Computed values

A Cl atom (bonded to Mo, and to Ir of the surface; Cl-Mo 2.72 Å, Cl-surface Ir 2.38 Å) of intact adsorbed MoO2Cl2 on clean Ir(111) surface (coverage 0.98 per nm²) was studied in r²SCAN ΔSCF on r²SCAN+rVV10 geometries (remark: not checked against measurements; partly dissociated, with a bond stretched by over 18%; at best metastable, as a reacted form is lower), where its Cl 2p3/2 BE shift (after adding the work function of the surface without adsorbates, reference: Cl attached to Mo in MoO2Cl2 vapor) equals -3.34 eV, its initial-state term of ΔEB(Cl 2p3/2) relative to Cl attached to Mo in MoO2Cl2 gas, after adding the work function Φ of the adsorbate-free surface equals -0.51 eV and its electronic relaxation part of the work-function-corrected chlorine 2p3/2 XPS shift vs. Cl attached to Mo in MoO2Cl2 vapour (Φ of the adsorbate-free surface added) equals -2.83 eV.
A Cl atom (in Cl3Ti; bonded to Ti, and to Ru of the surface; one of 2 alike) of the adsorbed product of the step TiCl4 → TiCl3* + Cl* on bare Ru(0001) (coverage 0.99 per nm²) was studied in PBEsol ΔSCF on r²SCAN+rVV10 geometries (remark: not checked against measurements; the product may have lower forms), where its Cl 2p3/2 BE shift (after adding the work function of the surface without adsorbates, reference: Cl attached to Ti in TiCl4 vapor) equals -2.11 eV.
Within PBEsol ΔSCF on r²SCAN+rVV10 geometries, a Cl atom (in Cl3Hf; bonded to Hf; one of 3 alike) of the adsorbed product of the step O-H* + HfCl4 → O-HfCl3* + HCl on amorphous SiO2 with 4.1 OH groups/nm² (coverage 0.69 per nm²) (remark: not checked against measurements; one small patch, and a learned potential made the glass; the surface is metastable, as it has a lower form; the product may have lower forms) is found to have a Cl 2p3/2 CLS vs. Hf-bonded Cl in gas-phase HfCl4 of -1.23 eV.
Within r²SCAN ΔSCF on r²SCAN+rVV10 geometries, a Cl atom (bonded to Al, and to Hf of the surface; one of 2 alike) of intact adsorbed AlCl3 on HfO2(-111) (monoclinic, hydroxylated, 2.3 terminal OH nm⁻² + 2.3 bridging OH nm⁻²) (coverage 0.76 per nm²) (remark: not checked against measurements) is found to have a Cl 2p3/2 CLS vs. Al-bonded Cl in gas-phase AlCl3 of -2.61 eV, a ΔBE_initial(Cl 2p3/2) vs. Cl bonded to Al in AlCl3(g) of -1.08 eV and a core-hole screening part of the Cl 2p3/2 CLS relative to Cl bonded to Al in an isolated AlCl3 molecule of -1.53 eV.